Calculated properties

When Co5PaP2 (Immm, orthorhombic) is calculated with r2SCAN, the magnetisation is 0.10 T and the spin polarisation at Fermi level is 16 %.
When IrNiSr3O6 (R-3c, rhombohedral) is calculated with r2SCAN+U, the magnetisation is 0.078 T.
When BiCaSr (P4/nmm, tetragonal) is calculated with r2SCAN+rVV10, the magnetisation is 0.11 T and the spin polarisation at Fermi level is 86 %.
When UCaLi2Cl8 (P-1, triclinic) is calculated with r2SCAN+U, the magnetisation is 0.070 T.